Computed values

hexagonal MgMoN2 in P6_3/mmc, Lu_Mo, 1 in 8
functional: HSE12s
remark: doubtful
total spin magnetic moment of the cell: 0.778 μB
highest spin moment of any atom: 0.202 μB

orthorhombic SrSnO3 in Imma, Ag_Sn, 25% Ag
functional: PBEsol
remark: doubtful
total spin magnetic moment of the cell: 0.166 μB
highest spin moment of any atom: 0.057 μB

stannite Cu2CdSiTe4 in I-42m, Hf substituting for Cd, 1 in 4
functional: PBEsol
remark: doubtful
total spin magnetic moment of the cell: 0.206 μB
highest spin moment of any atom: 0.076 μB

YSc3Al2N6 in P2/m, neutral Sc vacancy (site 2 of 2), 24-atom cell
functional: PBEsol+SOC
remark: doubtful
total spin magnetic moment of the cell: 0.356 μB
highest spin moment of any atom: 0.035 μB

M'-GdTaO4, Mo_Ta, 12.5% Mo
functional: r²SCAN
total spin magnetic moment of the cell: 57 μB
highest spin moment of any atom: 6.933 μB

MgAl2Se4 in P-42m, As substituting for Se, 1 in 16
functional: r²SCAN
total spin magnetic moment of the cell: 1 μB
highest spin moment of any atom: 0.417 μB

rhombohedral Np2NSb in R-3m, C_N, 14.3% C
functional: HISS
total spin magnetic moment of the cell: 53.93 μB
highest spin moment of any atom: 3.325 μB

hexagonal Ba3Ca3As2P4 in P-62m, Ga_As, 1 in 6
functional: PBEsol
total spin magnetic moment of the cell: 2 μB
highest spin moment of any atom: 0.343 μB

monoclinic CaMoSiO5 in C2/c, Vac_Ca (q = 0), 32-atom cell
functional: LDA
remark: doubtful: the moment doesn't fit the electron count, so bands are partly filled on this k-mesh
total spin magnetic moment of the cell: 3.87 μB
highest spin moment of any atom: 0.949 μB

orthorhombic AuAl in Pnma, Fe_Au, 12.5% Fe
functional: r²SCAN
remark: doubtful
total spin magnetic moment of the cell: 1.817 μB

monoclinic Ga5Al3P5As3 in Pm, O_P (site 5 of 5), 1 in 10
functional: PBEsol
total spin magnetic moment of the cell: 0.924 μB
highest spin moment of any atom: 0.226 μB

rhombohedral Sr3V2O8 in R-3m, In_Sr (10-fold site), 8.33% In
functional: PBEsol
total spin magnetic moment of the cell: 1 μB
highest spin moment of any atom: 0.243 μB